Formula & Space group & Functional & In 5p electron count per atom (filled states) & Barycentre of the filled part of the In 5p band referenced to the Fermi energy [eV] \\
\hline
Ti4AgIn5 & No. 123 & r2SCAN & 2.4 & -3.25 \\